optB86b-vdW predicts that CuAl in P3m1 has a density of states within about 0.2 eV of the Fermi level of 0.295 states/eV per atom. TPSS predicts that Nb2O5 in P2/m (remark: doubtful: it includes the strain energy of another functional's geometry) has a formation energy of -2.66 eV per atom. Experimentally, Nb2O5 (P2/m) has a formation enthalpy of -454 kcal/mol (high-temperature form, 298 K). DFT-r2SCAN gives Ca₂TiPbO₆ in Amm2 a density of 5.210 g/cm³, a mean distance to the nearest neighbour of 2.004 Å, a lattice constant a of 7.932 Å, a lattice constant b of 5.743 Å, a lattice constant c of 6.034 Å and a mean distance from the Ca site to its 11 nearest neighbours of 2.849 Å. DFT-r2SCAN predicts that Cs₂AuBiI₆ in P4/mmm (remark: doubtful) has a density of states within about 0.2 eV of the Fermi level of 0.140 states/eV per atom. PBE+U predicts that Sr4Fe6SbO12 in Fmm2 has a volume of 20.8 Å³ per atom. DFT-PBE gives ordered In₀.₇₅Al₀.₂₅P₀.₅As₀.₅ in R3m (ε_[11̄00] = -1.5%, uniaxial) an energy relative to the unstrained cell of 1.582 meV/atom and a uniaxial stress, positive in tension of -1.256 GPa. DFT-PBEsol gives ordered Ge₀.₅Si₀.₅O₂ in P2₁2₁2 a longest distance from O to its first shell of neighbours of 1.940 Å. MACE-MPA-0 (machine-learned potential) gives Fe₂CoPd in Pmmm ((010) biaxial strain, ε = -1.5%) an energy relative to the unstrained cell of 2.163 meV/atom and a mean in-plane stress, positive in tension of -1.674 GPa. GLLB-SC predicts that HfSiC₂ in P6₃mc has a mean electron effective mass of 0.60 electron masses. rSCAN predicts that MoRu in P6̄m2 (external pressure of 5 GPa) has a density of states within about 0.2 eV of the Fermi level of 0.826 states/eV per atom and a mean Fermi velocity of 5.387 10⁵ m/s. DFT-r2SCAN gives ordered AlAs₀.₅Sb₀.₅ in P4/mmm (external pressure of 4 GPa) (remark: doubtful) a mean Fermi velocity of 6.171 10⁵ m/s. PBE0@PBE predicts that 4H-SiC in P63mc (+1.6% uniaxial strain along [1-100]) has a computed band gap of 3.76 eV. In the lab, unstrained SiC (4H, P63mc) shows a band gap of 3.27 eV (indirect, exciton gap). DFT-r2SCAN predicts that ordered YSc₀.₅In₀.₅N₂ in R3̄m has a hole mass (harmonic mean over directions) of 0.443 m_e, a shear modulus (Hill average) of 111.0 GPa, a Young's modulus (Hill average) of 276.6 GPa, an elastic constant C11 of 351.7 GPa and an elastic constant C12 of 106.7 GPa. SevenNet-0 (machine-learned potential) gives PbSiC₂ in R3m a lowest optical phonon at the zone centre (negative if imaginary) of 139.1 cm⁻¹. SevenNet-l3i5 (machine-learned potential) predicts that ScCuOTe in Pmm2 ((001) biaxial strain, ε = +1%) has a lowest optical phonon at the zone centre (negative if imaginary) of 53.84 cm⁻¹. PBE+D3(BJ) predicts that WMo3S5Se3 in Cm (+2.4% biaxial strain in the (100) plane) has a hole mass (harmonic mean over directions) of 0.674 m_e, an energy relative to the unstrained cell of 16.24 meV/atom and a mean in-plane stress, positive in tension of 5.734 GPa. DFT-PBEsol gives NbAl in Cmmm a density of states within about 0.2 eV of the Fermi level of 0.450 states/eV per atom. DFT (LDA) predicts that 1T-titanium diselenide in P3̄m1 ((0001) biaxial strain, ε = +1%) (remark: without LO-TO splitting) has a highest zone-center phonon frequency of 299 cm⁻¹. DFT-PBEsol gives silver (Ag) a density of states within about 0.2 eV of the Fermi level of 0.263 states/eV per atom, a mean Fermi velocity of 14.20 10⁵ m/s, a shear modulus (Hill average) of 35.03 GPa, a Young's modulus (Hill average) of 95.71 GPa, an elastic constant C11 of 143.9 GPa and an elastic constant C12 of 106.7 GPa. As measured, it has a shear modulus of 30.3 GPa (293 K, isotropic aggregate), a Young's modulus of 82.7 GPa (293 K, isotropic aggregate), a C11 of 122 GPa (cubic, single crystal, 298 K, adiabatic) and a C12 of 92 GPa (fcc). DFT-PBE gives η-AuSn₄ in Ccce ((100) biaxial strain, ε = -3.6%) a density of states within about 0.2 eV of the Fermi level of 0.423 states/eV per atom, an energy relative to the unstrained cell of 20.05 meV/atom and a mean in-plane stress, positive in tension of -3.467 GPa. PET-OMat-S (machine-learned potential) predicts that tantalum digermanide (TaGe₂) in I4/mmm (remark: without LO-TO splitting) has a highest zone-center phonon frequency of 207 cm⁻¹. PET-MAD-S 1.6 (machine-learned potential) gives AgAlTe₂O₈ in P2/c (remark: without LO-TO splitting) a highest zone-center phonon frequency of 797 cm⁻¹. DFT-PBEsol gives ordered In₀.₂₅Ga₀.₅Al₀.₂₅Sb in Cm (external pressure of 1.5 GPa) a volume of 29.2 Å³ per atom. optB88-vdW gives TiSiO4 in C2221 (on the lattice of GeSiO4) a mean electron effective mass of 2.57 electron masses.